Calculated properties

We ran PBEsol+DMFT at 600 K with a fixed double counting on Ti5FePd14 (P4/m) (double counting: fixed, bands: pbesol, kelvin: 600) and found that its magnetic ions' share of the states at the poorer edge of the gap by DMFT, taken as 0 if there is no gap or a wide band sets it is 0.00 %.

When tetragonal TcGaO4 (I41md) is calculated with a test of r2SCAN's magnetic order (no splitting calculated) (remark: not an altermagnet), the mean altermagnetic splitting in HSE06 is 0.000 eV.

When tetragonal Zn2SiO4 (I-42d) is calculated with HSE06, the computed least direct gap is 4.81 eV. In the lab, Zn2SiO4 (willemite, R-3) shows a band gap of 5.4 eV.

When monoclinic BaV3P2O8F2 (C2) is calculated with r2SCAN+U, the formation energy is -2.7 eV/atom.

We ran r²SCAN on orthorhombic Co2Mn3Y (Cmmm) and found that its formation energy is -0.1 eV/atom.

We ran r2SCAN+rVV10 on monoclinic Ga2ZnSe4 (P21/m) and found that its formation energy is -0.7 eV/atom.

When the (010) monoclinic VAsO5 surface (Cc) is calculated with r²SCAN, the surface energy is 0.2 J/m2.

We ran r2SCAN+U on monoclinic V3ScMn2Mg8LiO15 (Cm) and found that its bulk modulus is 164 GPa.

When the (01-12) rhombohedral HfN surface (R-3m) is calculated with PBEsol, the surface energy is 2.1 J/m2.

We ran r2SCAN+rVV10 on the (110) tetragonal Sn2AlInMn8Mo2Nb2 surface (P4/mmm) and found that its surface energy is 1.8 J/m2.

When Ta2RuAu (P4/mmm) is calculated with r²SCAN (remark: the magnetic order is undecided), the net magnetic moment is 0.1 μB/atom.

When orthorhombic MnThSi2 (Cmcm) is calculated with r²SCAN, the computed band gap is 0.0 eV.

We ran r²SCAN on rhombohedral Os3Ru6Ti7Sb4 (R3m) and found that its net magnetic moment is 0.0 μB/atom.

We ran r2SCAN+rVV10 on HfRu2Te6 (Pnma) and found that its net magnetic moment is 0.0 μB/atom.

We ran r2SCAN+D4 on Hf2SeBr2 (P63/mmc) and found that its formation energy is -1.3 eV/atom.

We ran r²SCAN on monoclinic Ru3Ge (P21) and found that its density is 11.21 g/cm³, its energy above competing phases is 42 meV/atom and its states at Fermi level is 0.57 per eV per atom.